Simulation summary

Task: estimate the DFT (r2SCAN) result for the Co_Ir defect (site 2 of 3) in B4 Ir5 La2 (space group Fmmm) (1 in 15).
Answer: electronic DOS in a window of about ±0.4 eV centered on the Fermi energy 0.279 states/eV per atom